Calculated properties

According to transition-state theory on ωB97M-V//r²SCAN+rVV10, the reaction O-H* + Si2Cl6 → O-Si(SiCl3)Cl2* + HCl (first ligand exchange; SiCl3 = trichlorosilyl) on Si0.5Ge0.5(100) bearing OH at every dimer Si and H at every dimer Ge, on alternate sides of the dimer row (surface cell area 1.22 nm²) (remark: r2SCAN+rVV10 missed its lab check on barriers; one random arrangement of the alloy) has a log10 of the rate constant of crossing the barrier in s⁻¹ (from the adsorbed state, 300 °C) of 6.6 and a log10 of the rate constant of crossing the barrier in s⁻¹ (from the adsorbed state, 400 °C) of 7.4. At the r²SCAN+rVV10 level, Pca2₁ HfO2 with La on 6.25% and V on 6.25% of the cation sites (zero stress, single Hf28La2V2O64 SQS, homogeneous polarization switching via the tetragonal phase) (remark: not checked against measurements; the tetragonal structure is distorted) shows a switching barrier of 17.5 meV per formula unit, an energy of the reversed state relative to the start, with the dopants left in place of -5.6 meV per formula unit and a spontaneous polarization (half the charge switched along c) of 43.7 μC/cm². At the HSE06 ΔSCF on r²SCAN+rVV10 geometries level, an O atom (bonded to H and C; donating an H bond to F) of intact adsorbed HCOOH on amorphous HfO2 with 6.7 F per nm² (coverage 0.84 per nm²) (remark: its lab check passed, but had no case like this; one small patch, and a learned potential made the glass; the surface is metastable, as it has a lower form; at best metastable, as a reacted form is lower; a bond of the surface opens; less sure, as electrons probably drifted into a level that the hole pulls down) shows a core-level O 1s binding energy (from the vacuum level of the adsorbate-free surface, calibrated to one measured line) of 539.99 eV and a core-level O 1s binding-energy shift (relative to the substrate's own line) of 4.36 eV. According to RPBE//rev-vdW-DF2, the reaction Ir(C2H4)2(Cp)* → Ir(C2H4)(Cp)* + C2H4* on Ir(211) precovered with 7.7 O per nm² (1.82 nm² surface supercell) has an activation barrier from the adsorbed reactant of 0.80 eV and an energy of the transition state relative to the gas-phase reactant of 0.57 eV. According to ωB97M-V/SMD//B3LYP-D4, the aqueous cleavage of the Zn-O bond of Zn(OH)(H2O)2-OSn(OH)3 (a cluster model of an oxide of In, Ga, Zn or Sn, such as IGZO or ITO) by water (3 further explicit waters, in pure water, hydrolysis) (remark: this method missed its lab check; the change with temperature is unreliable; the metal has fewer neighbors than in many solids, so may react far more easily than its film; the metal may hold too few waters; ωB97M-V's barriers on metals are below measured ones; forms with a further bridge, which can be much lower, were left out) has a Gibbs energy barrier at 80 °C (largest rise from the reactants or any minimum reached first) of 32.4 kJ/mol, a log10 of the Eyring rate per bond in s⁻¹ (80 °C, in pure water) of 8.1, a Gibbs energy barrier at 160 °C (largest rise from the reactants or any minimum reached first) of 32.2 kJ/mol and a log10 of the Eyring rate per bond in s⁻¹ (160 °C, in pure water) of 9.1. At the level of a collision-limit estimate on CCSD(T)//PBE0-D3(BJ), the gas-phase reaction NiCl2(NH2Me) → NiCl2 + MeNH2 (remark: not checked against measurements; the program warned about an electronic state) shows a log10 of an upper bound on the high-pressure rate constant in s⁻¹ (200 °C) of 1.7, a log10 of an upper bound on the high-pressure rate constant in s⁻¹ (300 °C) of 4.4 and a log10 of an upper bound on the high-pressure rate constant in s⁻¹ (400 °C) of 6.2. According to HSE06 on r²SCAN geometries, an O atom (bonded to 4 Zn; 3.81 Å from the defect) at an O vacancy (charge +2; the missing O was bonded to 1 Ga and 3 Zn; nearest metals Zn at 2.5 Å, Zn at 2.7 Å, Zn at 2.8 Å, Zn at 2.9 Å and Ga at 3.0 Å) in amorphous Ga-Zn oxide (Ga:Zn = 1:2) (remark: such values missed their lab check; a learned potential made the glass; includes a lasting rearrangement of the glass) has a quadrupole coupling C_Q of ¹⁷O of -1.96 MHz. According to HSE06+D3(BJ), a Mo vacancy near the interface of a-SiO2 on single-layer MoS2 (3.1 Å inside the 1L-MoS2 from interface 2, site with 6 bonds to S) (remark: one site in one model; includes a wider rearrangement of the stack; the carrier is trapped on other atoms nearby; not converged with the cell's size; this method missed its lab check) has a vertical level above valence band of monolayer MoS2 (charge +1 to 0) of 0.52 eV, a relaxation energy after the vertical transition (charge +1 to 0) of 0.27 eV, a vertical level above valence band of monolayer MoS2 (charge 0 to +1) of -0.01 eV, a relaxation energy after the vertical transition (charge 0 to +1) of 0.26 eV and a mass-weighted displacement ΔQ between the charge states (+1/0) of 3.1 amu^½ Å.